* baddeleyite-type hafnium oxide, substitutional ruthenium impurity at the hafnium site (Ru_Hf), spin magnetic moments of 2 and 1 μB in charge states 0 and -1, respectively: r2SCAN (remark: the host also self-traps holes; such values missed their lab check) full width at half maximum of the emission band at 0 K for hole capture at charge -1 0.49 eV